Simulation summary

The (0001) surface of TiV2Co9 (P-3m1) was studied in r²SCAN, where its surface formation energy equals 2.41 J/m².

Within r²SCAN, a (011) slab of ScPtZn<sub>2</sub> (No. 59) is found to have a surface formation energy of 1.40 J/m².

The (01-13) surface of Sr2Mg3ZnP4 (P3m1) was studied in r²SCAN, where its surface formation energy equals 0.71 J/m².

A (10-10) slab of pentanickel tetraphosphide (No. 156) (spin-unpolarized) was studied in r²SCAN, where its surface formation energy equals 0.89 J/m².

A (111) slab of Ti<sub>2</sub>NiB<sub>3</sub> (No. 47) (spin-unpolarized) was studied in r²SCAN, where its surface formation energy equals 2.97 J/m².

The (231) surface of Fe4Ir (I4/m) was studied in r²SCAN, where its surface formation energy equals 2.69 J/m².

A (11-20) slab of InVF<sub>6</sub> (No. 148) was studied in r²SCAN, where its surface formation energy equals 0.84 J/m².

Within r²SCAN, a (120) slab of MgZnTe<sub>2</sub> (No. 33) is found to have a surface formation energy of 0.31 J/m².

The (01-1) surface of C28H30O2N8Se8S4 (P-1) was studied in r2SCAN+rVV10, where its surface formation energy equals 0.15 J/m².

Within r2SCAN+rVV10, a (0001) slab of Zn<sub>6</sub>In<sub>3</sub>GaAl<sub>2</sub>S<sub>15</sub> (No. 157) (remark: may be polar) is found to have a surface formation energy of 0.58 J/m².

The (331) surface of Sc6Ni8Ir8Si7 (Fm-3m) (no spin) was studied in r²SCAN, where its surface formation energy equals 1.92 J/m².

Within r²SCAN, a (101) slab of CuScSiS<sub>4</sub> (No. 82) (remark: may be polar) is found to have a surface formation energy of 0.39 J/m².

Within r²SCAN, a (10-17) slab of Zr<sub>2</sub>Nb<sub>4</sub>Fe<sub>7</sub> (No. 166) is found to have a surface formation energy of 2.59 J/m².

Within r²SCAN, the (311) surface of Na2SrGe (Fm-3m) (remark: perhaps lowered by a distortion) is found to have a surface formation energy of 0.34 J/m².

Within r²SCAN, a (10-11) slab of sodium ferrite (No. 155) (remark: may be polar) is found to have a surface formation energy of 0.73 J/m².

Within r²SCAN, a (212) slab of ZrIr<sub>2</sub>Pt (No. 123) is found to have a surface formation energy of 2.72 J/m².

A (111) slab of L21 TiMnCo<sub>2</sub> was studied in r²SCAN, where its surface formation energy equals 2.71 J/m².

Within r²SCAN, a (101) slab of Y<sub>4</sub>N<sub>2</sub>SeS<sub>2</sub> (No. 12) is found to have a surface formation energy of 0.92 J/m².

A (001) slab of Mn<sub>4</sub>IrGa (No. 11) was studied in r²SCAN, where its surface formation energy equals 1.78 J/m².

A (013) slab of Fe<sub>2</sub>Ni (No. 62) was studied in r²SCAN, where its surface formation energy equals 2.31 J/m².

The (311) surface of ScIr6SnB (F-43m) was studied in r²SCAN, where its surface formation energy equals 2.47 J/m².

Within r2SCAN+rVV10, a (121) slab of Ni<sub>4</sub>Pd (No. 87) is found to have a surface formation energy of 2.20 J/m².

Within r²SCAN, a (100) slab of manganese molybdate (No. 109) is found to have a surface formation energy of 0.41 J/m².

Within r²SCAN, the (20-21) surface of Ti2CuZn3 (P63/mmc) is found to have a surface formation energy of 1.77 J/m².